formula & space group & theory & density of states within about 0.2 eV of the Fermi level [states/eV per atom] & spin polarisation near the Fermi level [%] & largest spin moment on one atom [μB] \\
\hline
IrCo2Cu2Al & Imm2 & DFT-LDA & 1.154 & -47.75 & 1.020 \\